Calculated properties

formula, system, functional, remark, O K-edge absorption onset shift relative to the same atom without the defect [eV], "O K-edge XANES centroid shift (same atom, with defect minus without) [eV]"
non-crystalline In-Ga oxide of metal composition In:Ga = 3:1, "O atom (neighbours In at 2.10 Å (which has 4 O), In at 2.17 Å (4 O), In at 2.18 Å (6 O), In at 2.25 Å (7 O); 2.7 Å from the defect) at an O vacancy (charge 0; the missing O was bonded to 4 In; nearest metals In at 1.7 Å, In at 2.2 Å, In at 2.4 Å, In at 2.8 Å and In at 3.3 Å)", r²SCAN with a full core hole, such values missed their lab check; a learned potential made the glass; it may ionize in a larger cell, -0.67, -0.11